DFT (r2SCAN) run on amorphous In-Zn mixed oxide with a molar In-to-Zn ratio of 1:5, Zn atom (bonded to 4 O; 3.05 Å from the defect) at an O vacancy holding one H (charge -1; as H on metal; the missing O was bonded to 1 In and 3 Zn; nearest metals Zn at 1.8 Å, Zn at 2.0 Å, Zn at 2.2 Å, In at 2.7 Å and Zn at 3.0 Å) (remark: not checked against measurements; a learned potential made the glass; it may ionize in a larger cell; metals trap two of the electrons, and in HSE06 such forms are almost never as stable as charge +1; includes a lasting rearrangement of the glass; without the cell's charged background, about 0.2 eV higher per unit of positive charge; with the core hole its sign may differ) finished: initial-state chemical shift of the Zn 1s binding energy from its mean in the defect-free film = 0.51 eV, initial-state chemical shift of the Zn 1s XPS binding energy from the same atom's defect-free value = 0.26 eV